First-principles data

Task: estimate the transition-state theory on rev-vdW-DF2//r²SCAN+rVV10 (no better than guessing on published processes) result for the initial uptake of (ethylcyclopentadienyl)(pyrrolyl)ruthenium with no inhibitor on bare Ru(0001) surface against a hydroxylated ZrO2(-111) surface of the monoclinic phase, with 4.5 bridging OH per nm² (precursor at 10 Pa) (remark: this method missed its lab check on sticking probabilities; first steps on ideal surfaces, not a film's selectivity; this approach missed its lab check on selectivity; uptake on Ru(0001) may be too high; uptake on ZrO2 is rough).
Answer: decadic logarithm of the uptake rate ratio r(Ru(0001))/r(ZrO2) at 250 °C 6.4 and decadic logarithm of the uptake rate ratio r(Ru(0001))/r(ZrO2) at 350 °C 6.1